crystal & symmetry & functional & remark & E$_{f}$ [eV atom⁻¹] & expt. \\
\hline
trigonal Ta$_{2}$VMoC$_{2}$ & P3m1 & LDA & doubtful: it includes the strain energy of another functional's geometry & -0.47 & - \\
monoclinic IrNi$_{7}$Si$_{8}$ & Cm & PBE & doubtful: it includes the strain energy of another functional's geometry & -0.49 & - \\
cubic tin(IV) nitride (Sn$_{3}$N$_{4}$) & I$\bar{4}$3d & PBE & - & 0.36 & - \\
orthorhombic WMoPtSi$_{3}$ & Amm2 & PBEsol & - & -0.19 & - \\
orthorhombic Sr$_{2}$BiCrO$_{5}$ & Ima2 & PBE+U & - & -2.34 & - \\
rhombohedral ZnMn$_{4}$O$_{8}$ & R$\bar{3}$m & WC & - & -1.79 & - \\
tetragonal perovskite lead titanium oxide & - & PBEsol & - & -2.42 & formation enthalpy = -1145.2 kJ/mol (tetragonal, 298 K) \\
EuAg3 & Fm-3m & PET-OMat-S (machine-learned potential) & - & -0.17 & - \\
orthorhombic SiAsCl & Ima2 & r²SCAN+D3(BJ) & doubtful: it includes the strain energy of another functional's geometry & -0.14 & - \\
hexagonal MnCuP & P$\bar{6}$2m & PBE & - & -0.16 & - \\
Ag3Bi & Pm-3m & revPBE & doubtful: it includes the strain energy of another functional's geometry & 0.16 & - \\
tetragonal Ba$_{2}$TiSnO$_{6}$ & P4/mmm & WC & doubtful: it includes the strain energy of another functional's geometry & -2.84 & - \\
tetragonal LaNaTa$_{2}$O$_{7}$ & I$\bar{4}$m2 & PBEsol & - & -3.00 & - \\
rhombohedral GaAlPAs & R3m & MACE-MPA-0 (machine-learned potential) & - & -0.46 & - \\
tetragonal Ga$_{2}$S$_{2}$Te & I4$_{1}$md & PBE & - & -0.57 & - \\
orthorhombic In$_{4}$PAs$_{2}$Sb & Amm2 & vdW-DF-cx & doubtful: it includes the strain energy of another functional's geometry & -0.12 & - \\
AlPSe4 & I222 & LDA & doubtful: it includes the strain energy of another functional's geometry & -0.32 & - \\
Ge3Sn & P-3m1 & r²SCAN+rVV10 & - & 0.06 & - \\
marcasite-type ruthenium diarsenide & Pnnm & r2SCAN & - & -0.46 & - \\
orthorhombic PbSi$_{3}$Ge$_{4}$ & Amm2 & PBEsol & doubtful: it includes the strain energy of another functional's geometry & 0.16 & - \\
cubic Mg$_{3}$Sn & Pm$\bar{3}$m & MS2 & - & -0.16 & - \\
Pt3NiGeSi3 & Pm & PBE & - & -0.57 & - \\
monoclinic Ba$_{3}$Al$_{2}$TiO$_{8}$ & Cm & WC & doubtful: it includes the strain energy of another functional's geometry & -2.99 & - \\
orthorhombic ordered Sn$_{0.25}$Si$_{0.75}$O$_{2}$ & Fmm2 & MACE-MPA-0 (machine-learned potential) & - & -2.55 & - \\
tetragonal tantalum(IV) chloride (TaCl$_{4}$) & P4/mcc & PBE & doubtful: it includes the strain energy of another functional's geometry & -1.28 & TaCl4 (phase not stated): formation enthalpy = -168 kcal/mol (298 K) \\
rhombohedral CaTi$_{4}$Se$_{8}$ & R$\bar{3}$m & PBE & - & -1.28 & - \\
hexagonal WRh$_{3}$ & P6$_{3}$/mmc & PBEsol & - & -0.30 & - \\
AlB5N5P & P3m1 & PET-OMAD-S+D3(BJ) (machine-learned potential) & - & -0.47 & - \\
Sc3GaN4 & C2/m & PBE & doubtful: it includes the strain energy of another functional's geometry & -1.46 & - \\
Pb2HfSnO6 & P4/mmm & PBE & doubtful: it includes the strain energy of another functional's geometry & -1.99 & - \\
Tl2OsCl3Br3 & Fmm2 & PBEsol & - & -0.68 & - \\
LiGaTe2 & R3m & MACE-MPA-0 (machine-learned potential) & - & -0.58 & - \\